Calculated properties

Co segregated at the Σ5 (310)[001] symmetric tilt grain boundary in fcc Cu, solute replacing Cu at 1.6 Å from the GB plane, coverage of 1 atom per 0.81 nm² / DFT (r2SCAN) (remark: this method missed its lab check) / segregation energy from a substitutional site in bulk Cu (negative if bound) 0.03 eV